{"compound": "ferroelectric t-PbTiO₃(001) (P4mm) between (001)-oriented platinum plates with no voltage across them", "system": "16 cation planes thick, ending in TiO2 below and PbO above, fcc Pt strained to fit the film, abrupt single-domain model, polarized toward the top interface", "method": "HSE06 band edges on the r²SCAN+rVV10 line-up", "remark": "this method missed its lab check", "n-type Schottky barrier with polarisation pointing away from the interface [eV]": 1.47, "electron SBH at the interface on the head side of the polarization vector [eV]": 1.41, "hole barrier height for polarization directed away from the interface [eV]": 1.48, "p-type Schottky barrier with polarisation pointing towards the interface [eV]": 1.53}
{"compound": "MFM capacitor at V = 0 (film: Pca21 Hf₀.₅Zr₀.₅O₂ (111), both electrodes: Ru (0001))", "system": "single-domain ordered-alloy slab with 6 cation planes, hexagonal close-packed ruthenium strained to match it, abrupt contacts, P = 0 for cubic fluorite, hydrogen excess of 1/2 per outermost cation at the top contact, P directed toward it", "method": "RPBE on r²SCAN+rVV10 geometries", "remark": "the same calculation in HSE06 missed its lab check", "n-type Schottky barrier with polarisation pointing away from the interface [eV]": 1.64, "electron SBH at the interface on the head side of the polarization vector [eV]": 1.73, "hole barrier height for polarization directed away from the interface [eV]": 2.51, "p-type Schottky barrier with polarisation pointing towards the interface [eV]": 2.42}
{"compound": "MFM capacitor at V = 0 (film: Pca21 Hf₀.₅Zr₀.₅O₂ (001), both electrodes: RuO₂ (100) with O termination)", "system": "8 cation planes thick, ordered alloy, rutile RuO2 strained to fit the film, abrupt single-domain model, polarization counted from cubic fluorite", "method": "r²SCAN+rVV10", "remark": "the same calculation in HSE06 missed its lab check; sensitive to spin; the film became distorted at an interface", "n-type Schottky barrier with polarisation pointing away from the interface [eV]": 3.73, "electron SBH at the interface on the head side of the polarization vector [eV]": 2.12, "hole barrier height for polarization directed away from the interface [eV]": 0.85, "p-type Schottky barrier with polarisation pointing towards the interface [eV]": 2.46}
{"compound": "a shorted capacitor of wurtzite Al0.67Sc0.33N (0001) between Pt(111) electrodes", "system": "8 cation planes thick, ordered alloy with zigzag chains of the rarer cation, fcc Pt strained to fit the film, abrupt single-domain model, with 1/3 N added for each outermost cation at its top interface, polarized toward the top interface", "method": "HSE06 band edges on the r²SCAN+rVV10 line-up", "remark": "this method missed its lab check", "n-type Schottky barrier with polarisation pointing away from the interface [eV]": 2.16, "electron SBH at the interface on the head side of the polarization vector [eV]": 2.52, "hole barrier height for polarization directed away from the interface [eV]": 2.06, "p-type Schottky barrier with polarisation pointing towards the interface [eV]": 1.70}
{"compound": "shorted SrRuO₃(001)/PbTiO₃(001)/SrRuO₃(001) MFM stack (tetragonal P4mm ferroelectric, SrO electrode termination)", "system": "13 cation planes thick, ending in TiO2, cubic perovskite SrRuO3 strained to fit the film, abrupt single-domain model, polarity named as it started", "method": "PBEsol with a finer k-mesh on r²SCAN+rVV10 geometries", "remark": "the same calculation in HSE06 missed its lab check; the film lost most of its polarization as it relaxed; sensitive to spin; a band edge may be pinned at the Fermi level", "n-type Schottky barrier with polarisation pointing away from the interface [eV]": 0.79, "electron SBH at the interface on the head side of the polarization vector [eV]": 0.32, "hole barrier height for polarization directed away from the interface [eV]": 0.73, "p-type Schottky barrier with polarisation pointing towards the interface [eV]": 1.20}
{"compound": "(0001)-oriented wurtzite Ga₀.₆₇Sc₀.₃₃N between short-circuited nitrogen-terminated TaN(111) electrodes", "system": "8-cation-plane alloy slab with ordered zigzag chains of the minor cation, TaN in the NaCl structure epitaxially strained to the slab, atomically abrupt contacts, no domain walls", "method": "RPBE on r²SCAN+rVV10 geometries", "remark": "the same calculation in HSE06 missed its lab check; the electrode is strained by up to 6.5%; an electrode reconstructed", "n-type Schottky barrier with polarisation pointing away from the interface [eV]": 1.40, "electron SBH at the interface on the head side of the polarization vector [eV]": 1.08, "hole barrier height for polarization directed away from the interface [eV]": 1.76, "p-type Schottky barrier with polarisation pointing towards the interface [eV]": 2.08}
{"compound": "Ta(110)/w-GaN(0001)/Ta(110) capacitor in short circuit", "system": "8 cation planes thick, bcc Ta strained to fit the film, single domain", "method": "PBEsol on r²SCAN+rVV10 geometries", "remark": "the same calculation in HSE06 missed its lab check; an interface reacted; carriers spilled into the film in r2SCAN+rVV10, so barriers and fields reflect a pinned band edge, not the interface; in GaN, electron barriers came out too high and hole barriers too low", "n-type Schottky barrier with polarisation pointing away from the interface [eV]": -0.55, "electron SBH at the interface on the head side of the polarization vector [eV]": 0.75, "hole barrier height for polarization directed away from the interface [eV]": 2.43, "p-type Schottky barrier with polarisation pointing towards the interface [eV]": 1.13}
{"compound": "short-circuited Re/wz-AlN/Re heterostructure with all layers (0001)-oriented", "system": "8 cation planes thick, hcp Re strained to fit the film, abrupt single-domain model", "method": "PBEsol on r²SCAN+rVV10 geometries", "remark": "the same calculation in HSE06 missed its lab check", "n-type Schottky barrier with polarisation pointing away from the interface [eV]": 2.11, "electron SBH at the interface on the head side of the polarization vector [eV]": 2.38, "hole barrier height for polarization directed away from the interface [eV]": 2.12, "p-type Schottky barrier with polarisation pointing towards the interface [eV]": 1.86}
{"compound": "a shorted capacitor of wurtzite Al0.67Sc0.33N (0001) between Ti-ended TiB2(0001) electrodes", "system": "8 cation planes thick, ordered alloy with zigzag chains of the rarer cation, AlB2-type TiB2 strained to fit the film, abrupt single-domain model", "method": "r²SCAN+rVV10", "remark": "the same calculation in HSE06 missed its lab check; the electrode is strained by up to 6.8%; sensitive to spin", "n-type Schottky barrier with polarisation pointing away from the interface [eV]": 0.57, "electron SBH at the interface on the head side of the polarization vector [eV]": 1.75, "hole barrier height for polarization directed away from the interface [eV]": 2.86, "p-type Schottky barrier with polarisation pointing towards the interface [eV]": 1.67}
{"compound": "MFM capacitor at V = 0 (film: Pca21 Hf₀.₅Zr₀.₅O₂ (001), both electrodes: Mo (110))", "system": "8 cation planes thick, ordered alloy, bcc Mo strained to fit the film, abrupt single-domain model, polarization counted from cubic fluorite, with 1/2 O removed for each outermost cation at its top interface, polarized toward the top interface", "method": "PBEsol on r²SCAN+rVV10 geometries", "remark": "the same calculation in HSE06 missed its lab check", "n-type Schottky barrier with polarisation pointing away from the interface [eV]": 1.34, "electron SBH at the interface on the head side of the polarization vector [eV]": 0.80, "hole barrier height for polarization directed away from the interface [eV]": 2.69, "p-type Schottky barrier with polarisation pointing towards the interface [eV]": 3.24}
{"compound": "short-circuited Re/wz-GaN/Re heterostructure with all layers (0001)-oriented", "system": "8 cation planes thick, hcp Re strained to fit the film, abrupt single-domain model", "method": "HSE06 band edges on the r²SCAN+rVV10 line-up", "remark": "this method missed its lab check; in GaN, electron barriers came out too high and hole barriers too low", "n-type Schottky barrier with polarisation pointing away from the interface [eV]": 0.69, "electron SBH at the interface on the head side of the polarization vector [eV]": 1.61, "hole barrier height for polarization directed away from the interface [eV]": 2.54, "p-type Schottky barrier with polarisation pointing towards the interface [eV]": 1.63}
{"compound": "a shorted capacitor of polar (Pca21) Hf0.5Zr0.5O2 (001) between W(110) electrodes", "system": "8 cation planes thick, ordered alloy, bcc W strained to fit the film, abrupt single-domain model, polarization counted from cubic fluorite, with 1/2 F added for each outermost cation at its top interface, polarized away from the top interface", "method": "HSE06 band edges on the r²SCAN+rVV10 line-up", "remark": "this method missed its lab check", "n-type Schottky barrier with polarisation pointing away from the interface [eV]": 1.89, "electron SBH at the interface on the head side of the polarization vector [eV]": 2.32, "hole barrier height for polarization directed away from the interface [eV]": 3.88, "p-type Schottky barrier with polarisation pointing towards the interface [eV]": 3.45}
{"compound": "polar o-phase (Pca21) Hf₀.₅Zr₀.₅O₂ (001) layer between two grounded Si-terminated CoSi₂ (001) contacts", "system": "t = 16 cation layers, ordered alloy, fluorite CoSi₂ strain-matched to the film, abrupt monodomain model, P = 0 for cubic fluorite", "method": "r²SCAN+rVV10", "remark": "the same calculation in HSE06 missed its lab check; the electrode is strained by up to 5.1%", "n-type Schottky barrier with polarisation pointing away from the interface [eV]": 1.54, "electron SBH at the interface on the head side of the polarization vector [eV]": 1.51, "hole barrier height for polarization directed away from the interface [eV]": 3.04, "p-type Schottky barrier with polarisation pointing towards the interface [eV]": 3.08}
{"compound": "a shorted capacitor of polar (Pca21) HfO2 (111) between N-ended WN(0001) electrodes", "system": "6 cation planes thick, NiAs-type WN strained to fit the film, abrupt single-domain model, polarization counted from cubic fluorite", "method": "r²SCAN+rVV10", "remark": "the same calculation in HSE06 missed its lab check; the electrode is strained by up to 5.0%; an electrode reconstructed", "n-type Schottky barrier with polarisation pointing away from the interface [eV]": 2.08, "electron SBH at the interface on the head side of the polarization vector [eV]": 2.94, "hole barrier height for polarization directed away from the interface [eV]": 2.87, "p-type Schottky barrier with polarisation pointing towards the interface [eV]": 2.00}
{"compound": "a shorted capacitor of tetragonal (P4mm) PbTiO3 (001) between VN(001) electrodes", "system": "17 cation planes thick, ending in TiO2, rock-salt VN strained to fit the film, abrupt single-domain model", "method": "PBEsol on r²SCAN+rVV10 geometries", "remark": "the same calculation in HSE06 missed its lab check; the electrode is strained by up to 5.3%; sensitive to the k-mesh; carriers spilled into the film in r2SCAN+rVV10, so barriers and fields reflect a pinned band edge, not the interface", "n-type Schottky barrier with polarisation pointing away from the interface [eV]": 0.16, "electron SBH at the interface on the head side of the polarization vector [eV]": -0.35, "hole barrier height for polarization directed away from the interface [eV]": 1.48, "p-type Schottky barrier with polarisation pointing towards the interface [eV]": 1.99}
{"compound": "a shorted capacitor of polar (Pca21) Hf0.5Zr0.5O2 (001) between W-ended WN(0001) electrodes", "system": "8 cation planes thick, ordered alloy, NiAs-type WN strained to fit the film, abrupt single-domain model, polarization counted from cubic fluorite", "method": "LDA on r²SCAN+rVV10 geometries", "remark": "the same calculation in HSE06 missed its lab check; the electrode is strained by up to 7.2%", "n-type Schottky barrier with polarisation pointing away from the interface [eV]": 1.81, "electron SBH at the interface on the head side of the polarization vector [eV]": 1.75, "hole barrier height for polarization directed away from the interface [eV]": 2.19, "p-type Schottky barrier with polarisation pointing towards the interface [eV]": 2.25}
{"compound": "a shorted capacitor of tetragonal (P4mm) BaTiO3 (001) between SrO-ended SrRuO3(001) electrodes", "system": "17 cation planes thick, ending in TiO2, cubic perovskite SrRuO3 strained to fit the film, abrupt single-domain model, with Zr in place of all the outermost cations at its top interface, polarized away from the top interface", "method": "LDA on r²SCAN+rVV10 geometries", "remark": "the same calculation in HSE06 missed its lab check; a band edge is near the Fermi level in r2SCAN+rVV10, so carriers may spill into the film", "n-type Schottky barrier with polarisation pointing away from the interface [eV]": 0.58, "electron SBH at the interface on the head side of the polarization vector [eV]": 0.05, "hole barrier height for polarization directed away from the interface [eV]": 1.19, "p-type Schottky barrier with polarisation pointing towards the interface [eV]": 1.72}
{"compound": "a shorted capacitor of wurtzite GaN (0001) between N-ended HfN(111) electrodes", "system": "8 cation planes thick, rock-salt HfN strained to fit the film, abrupt single-domain model", "method": "HSE06 band edges on the r²SCAN+rVV10 line-up", "remark": "this method missed its lab check; an electrode reconstructed; sensitive to the k-mesh; a band edge is near the Fermi level in r2SCAN+rVV10, so carriers may spill into the film; in GaN, electron barriers came out too high and hole barriers too low", "n-type Schottky barrier with polarisation pointing away from the interface [eV]": 0.40, "electron SBH at the interface on the head side of the polarization vector [eV]": 0.78, "hole barrier height for polarization directed away from the interface [eV]": 2.84, "p-type Schottky barrier with polarisation pointing towards the interface [eV]": 2.46}
{"compound": "ferroelectric t-BaTiO₃(001) (P4mm) between (001)-oriented platinum plates with no voltage across them", "system": "9 cation planes thick, ending in BaO, fcc Pt strained to fit the film, abrupt single-domain model", "method": "HSE06 band edges on the r²SCAN+rVV10 line-up", "remark": "this method missed its lab check; the film is so thin that its interfaces distort its middle", "n-type Schottky barrier with polarisation pointing away from the interface [eV]": 1.00, "electron SBH at the interface on the head side of the polarization vector [eV]": 1.26, "hole barrier height for polarization directed away from the interface [eV]": 2.35, "p-type Schottky barrier with polarisation pointing towards the interface [eV]": 2.09}
{"compound": "(0001)-oriented wurtzite AlN between short-circuited cobalt-terminated CoAl(001) electrodes", "system": "film thickness 8 cation planes, CsCl-structured CoAl strained in-plane to match the film, atomically sharp interfaces, single-domain state", "method": "HSE06 band edges on the r²SCAN+rVV10 line-up", "remark": "this method missed its lab check", "n-type Schottky barrier with polarisation pointing away from the interface [eV]": 3.21, "electron SBH at the interface on the head side of the polarization vector [eV]": 2.59, "hole barrier height for polarization directed away from the interface [eV]": 2.44, "p-type Schottky barrier with polarisation pointing towards the interface [eV]": 3.06}
{"compound": "a shorted capacitor of tetragonal (P4mm) PbTiO3 (001) between Rh(001) electrodes", "system": "17 cation planes thick, ending in TiO2, fcc Rh strained to fit the film, abrupt single-domain model", "method": "LDA on r²SCAN+rVV10 geometries", "remark": "the same calculation in HSE06 missed its lab check; carriers spilled into the film in r2SCAN+rVV10, so barriers and fields reflect a pinned band edge, not the interface", "n-type Schottky barrier with polarisation pointing away from the interface [eV]": 0.45, "electron SBH at the interface on the head side of the polarization vector [eV]": -0.33, "hole barrier height for polarization directed away from the interface [eV]": 1.13, "p-type Schottky barrier with polarisation pointing towards the interface [eV]": 1.92}
{"compound": "a shorted capacitor of wurtzite AlN (0001) between Ti-ended TiC(111) electrodes", "system": "8 cation planes thick, rock-salt TiC strained to fit the film, abrupt single-domain model", "method": "LDA on r²SCAN+rVV10 geometries", "remark": "the same calculation in HSE06 missed its lab check", "n-type Schottky barrier with polarisation pointing away from the interface [eV]": 1.84, "electron SBH at the interface on the head side of the polarization vector [eV]": 2.53, "hole barrier height for polarization directed away from the interface [eV]": 2.50, "p-type Schottky barrier with polarisation pointing towards the interface [eV]": 1.81}
{"compound": "a shorted capacitor of wurtzite AlN (0001) between Ti-ended TiB2(0001) electrodes", "system": "8 cation planes thick, AlB2-type TiB2 strained to fit the film, abrupt single-domain model", "method": "RPBE on r²SCAN+rVV10 geometries", "remark": "the same calculation in HSE06 missed its lab check", "n-type Schottky barrier with polarisation pointing away from the interface [eV]": 0.45, "electron SBH at the interface on the head side of the polarization vector [eV]": 2.31, "hole barrier height for polarization directed away from the interface [eV]": 3.94, "p-type Schottky barrier with polarisation pointing towards the interface [eV]": 2.08}
{"compound": "a shorted capacitor of polar (Pca21) ZrO2 (001) between Ti(0001) electrodes", "system": "8 cation planes thick, hcp Ti strained to fit the film, abrupt single-domain model, polarization counted from cubic fluorite", "method": "LDA on r²SCAN+rVV10 geometries", "remark": "the same calculation in HSE06 missed its lab check; the film became distorted at an interface", "n-type Schottky barrier with polarisation pointing away from the interface [eV]": 0.54, "electron SBH at the interface on the head side of the polarization vector [eV]": 0.49, "hole barrier height for polarization directed away from the interface [eV]": 3.25, "p-type Schottky barrier with polarisation pointing towards the interface [eV]": 3.30}